Computed values

When the ruthenium–lanthanum neutral-atom pair in isolation (lowest electronic state found, head-on collision, by centre-of-mass energy) is calculated with scalar-relativistic PBE0 (remark: not checked against measurements), the distance of closest approach (at 1000 eV) is 0.715 Å and the distance of closest approach (at 3000 eV) is 0.519 Å. When the aqueous cleavage of the Si-O bond of SiF3-OAs(OH)2 (a cluster model of arsenic-doped oxide) by water (3 further explicit waters, in pure water, associative path) is calculated with ωB97M-V/SMD//B3LYP-D4 (remark: this method missed its lab check; the change with temperature is unreliable), the Gibbs energy barrier at 80 °C (largest rise from the reactants or any minimum reached first) is 35.6 kJ/mol, the log10 of the Eyring rate per bond in s⁻¹ (80 °C, in pure water) is 7.6, the Gibbs energy barrier at 160 °C (largest rise from the reactants or any minimum reached first) is 49.5 kJ/mol and the log10 of the Eyring rate per bond in s⁻¹ (160 °C, in pure water) is 7.0. When the reaction Si-O + HF → Si-F + H-O of one molecule with one Si-O bond in glassy phosphosilicate network of composition Si32P4O74 with 0.125 P atoms per Si (at one 1.6 Å bond picked as typical, with the attacked Si bonded to 4 O, and the leaving O to 2 Si at an angle of 156° to the bond) is calculated with transition-state theory on r2SCAN+rVV10 (remark: not checked against measurements; the glass is a bond-switching model; may be several orders of magnitude too high; no tunnelling or back reaction), the log10 of the rate constant in s⁻¹ (once the molecule is beside the bond, 25 °C) is -16.7 and the log10 of the rate per bond in s⁻¹ (in equilibrium with the gas at 1 bar, 25 °C) is -16.7. When the fluorine-hydrogen pair (F_O–H_i) in sapphire (Al2O3) (charge -1, spin 1/2, about C1 symmetry, nucleus: Al with 5 O at 1.85 to 2.13 Å, with the most spin) is calculated with DD-PBE0 on HSE06 geometries (remark: this charge is never the stable one), the quadrupole coupling eQVzz/h of ²⁷Al is -11.5 MHz and the net spin on the atom (in its Voronoi cell) is 0.290 electrons. We ran HSE06 + Boltzmann transport with a constant relaxation time on HgCd2 [I4/mmm] (r2SCAN structure) (remark: the same calculation in r2SCAN missed its lab check on Hall coefficients for a constant mean free path; the mean Hall coefficient's sign depends on the scattering that is assumed) and found that its ordinary weak-field Hall coefficient at 295 K (negative if electron-like) (field along a) is -0.157 ×10⁻¹⁰ m³/C, its ordinary weak-field Hall coefficient at 295 K (negative if electron-like) (field along c) is -0.684 ×10⁻¹⁰ m³/C and its ordinary weak-field Hall coefficient at 295 K (negative if electron-like) (averaged over directions) is -0.333 ×10⁻¹⁰ m³/C. When the gas-phase dissociative ionization e⁻ + Ti(NMe2)2 → Ti(NMe2)⁺ + NMe2 + 2 e⁻ is calculated with PBE0-D3(BJ)//ωB97X-D3(BJ) (remark: not checked against measurements), the thermochemical threshold energy at 0 K is 9.32 eV. We ran r2SCAN (VASP) on Os on Al's site at the coherent twin boundary on (111) in Al [Fm-3m] and found that its relaxation volume (far from the fault) is -7.4 Å³. We ran LAK on r2SCAN geometries on a Zn atom (bonded to 5 O at 1.96 to 2.29 Å) in amorphous indium gallium zinc oxide with an atomic ratio of In:Ga:Zn = 2:1:2 (defect-free, quenched sample 1) (remark: such values missed their lab check; a learned potential made the glass) and found that its quadrupole coupling C_Q of ⁶⁷Zn is -26.0 MHz. We ran r2SCAN+rVV10 on the removal of one surface atom as SCl2(g) on monolayer MoS2, after adsorbing 2.9 Cl per nm² (1.40 nm² cell) (remark: not checked against measurements; a rebuilt layer, which a real surface needn't reach; an upper bound; this coverage is unstable against its neighbours, or a lower structure was missed) and found that its removal energy (at the easiest site found, with any ligands taken from the surface) is 3.65 eV. We ran HSE06//r2SCAN+rVV10 on the removal of one surface atom as SiCl4(g) on (0001) face of low quartz (SiO2), initially adsorbate-free and closed by Si–O–Si linkages, with HCl adsorbed to an areal density of 2.8 nm⁻² (1.44 nm² cell) (remark: not checked against measurements; a rebuilt layer, which a real surface needn't reach; an upper bound) and found that its removal energy (at the easiest site found, with any ligands taken from the surface) is 5.67 eV. We ran LAK on C14 ScRu2 (r2SCAN structure) and found that its mean Fermi velocity is 3.46 ×10⁵ m/s. When a Si dangling bond (backed by three Si, a centre of the Pb family) with added S near the interface of Si(001) surface covered with Si4O5N2 (0.9 Å into the Si from interface 1) is calculated with hybrid DFT (HSE06) (remark: one site in one model; a lower structure may be missing; the passivant also bonds to other atoms; a nearby site is lower; a lower state of another sort isn't counted; includes a wider rearrangement of the stack; this method missed its lab check), the transition level above valence band of Si (+1/-1) is 0.96 eV. We ran r2SCAN+rVV10 on aminated monoclinic HfO2(001) (3.8 bridging NH2/nm², 3.8 bridging OH/nm²) after adsorption of 1.9 HF/nm² (1.05 nm² cell) (remark: a rebuilt layer, which a real surface needn't reach; the starting surface has a lower form) and found that its mean Bader charge before the modification (surface Hf bonded to 1 F of the added atoms) is 2.68 e, its mean Bader charge after the modification (surface Hf bonded to 1 F of the added atoms) is 2.73 e, its mean length of the intact back bonds to N, O before the modification (surface Hf bonded to 1 F of the added atoms) is 2.130 Å and its mean length of the intact back bonds to N, O after the modification (surface Hf bonded to 1 F of the added atoms) is 2.145 Å. When sphalerite-structure Al0.67Sc0.33N:Gd (2.08 at.% of cations) (stress-free, one quasi-random Al31Sc16GdN48 cell) is calculated with r2SCAN+rVV10, the volume per cation site is 23.55 Å³. When the fluorine-nitrogen pair (F_C–N_C) in 4H-SiC (4H polytype, charge -1, spin 1/2, on the hexagonal site of C and the quasi-cubic site of C, about C1 symmetry) is calculated with r2SCAN on HSE06 geometries, the net spin on all the C atoms is 0.27 electrons, the net spin on all the F atoms is 0.03 electrons, the net spin on all the N atoms is 0.00 electrons and the net spin on all the Si atoms is 0.70 electrons. When CH3C(O)O adsorbed on Mo(321) is calculated with r2SCAN+rVV10//rev-vdW-DF2 (remark: the same calculation in rev-vdW-DF2 missed its lab check), the formation energy (against CH4(g), H2O(g) and H2(g)) is -0.09 eV.